DFT results

Formula	Symmetry	System	Functional	Remark	Energy of substitution [eV]
Pd3CuGa2	P4/mmm, No. 123	Pt-for-Cu substitution, 1 in 4	hybrid DFT (HSE06)	-	0.11
SrCu2O3	Cmmm, No. 65	Ti-for-Sr substitution, 1 in 6	DFT (r2SCAN)	doubtful: the cells may be in different spin or electronic states, so their differences needn't come from the stated change	-0.42
Hf3S2SeTe3	Cm, No. 8	Sc-for-Hf substitution (next to 2 S, 1 Se and 3 Te), 1 in 9	rVV10	-	-0.61
TaW3S7Se	Pm, No. 6	P-for-S substitution (site 5 of 7), 1 in 28	HSE06+D3(BJ)	doubtful: it includes the strain energy of another functional's geometry	2.23